DFT results

Q: What does DFT (PBEsol) give for Sn₃Se₂Te (P3̄m1)?
A: The lowest zone-center optical phonon frequency (negative if imaginary) is 35.90 1/cm.

Task: estimate the DFT-LDA result for SiGe₅ (I4̄m2).
Answer: lowest zone-center optical phonon frequency (negative if imaginary) 77.44 1/cm

Q: What does PET-OMAD-S (machine-learned potential) give for In₃NPAs (P3m1)?
A: The lowest zone-center optical phonon frequency (negative if imaginary) is 37.02 1/cm.

Q: What does DFT-LDA give for CrB (Cmcm)?
A: The lowest zone-center optical phonon frequency (negative if imaginary) is 289.4 1/cm.

Task: estimate the DFT-LDA result for Ge3N4 (P31c) (+0.5% biaxial strain in the (0001) plane).
Answer: lowest zone-center optical phonon frequency (negative if imaginary) 113.8 1/cm and average electronic part of the relative permittivity 5.075

Task: estimate the MACE-MPA-0 (machine-learned potential) result for Ag₂PbGeO₄ (Ama2).
Answer: lowest zone-center optical phonon frequency (negative if imaginary) -53.11 1/cm

Q: What does DFT (PBEsol) give for octalithium plumbate (R3̄)?
A: The lowest zone-center optical phonon frequency (negative if imaginary) is 172.9 1/cm, the average electronic part of the relative permittivity is 3.696, the isotropically averaged refractive index n(λ → ∞) is 1.922 and the birefringence Δn (n_e − n_o) is 0.054.

Task: estimate the PET-OMat-S (machine-learned potential) result for VHI (P6₃/mmc).
Answer: lowest zone-center optical phonon frequency (negative if imaginary) -66.38 1/cm